crystal & space group & system & functional & remark & result \\
\hline
Heusler TiCo2Mn & Fm-3m & (110) surface, 6.2 Å film & DFT-PBE & doubtful & magnetic moment 1.13 μB/atom \\
Ni$_3$In$_2$Sb$_2$ & C2/m, No. 12 & - & PET-OMat-S (machine-learned potential) & - & shear modulus (Hill average) 40.66 GPa; Young's modulus (Hill average) 106.3 GPa; Poisson's ratio (Hill average) 0.307; longitudinal speed of sound in a polycrystal 4.159 km/s; transverse speed of sound in a polycrystal 2.194 km/s; elastic Debye temperature 277.5 K \\
ordered Cd$_{0.6}$Zn$_{0.4}$S(010) surface & Cm, No. 8 & thickness t = 7.9 Å & DFT-PBEsol & - & theoretical band gap 1.87 eV \\
Si2N2O & Cmc21 & (010) surface, 11.0 Å film & PBE0@PBE & - & theoretical band gap 5.37 eV \\